When Zr2Br3Cl (space group #8) (start: r²SCAN) is calculated with G0W0@r²SCAN, the minimum direct gap from r²SCAN-based G₀W₀ is 0.97 eV and the difference between the direct and fundamental band gaps (G0W0 from r2SCAN) is 0.00 eV.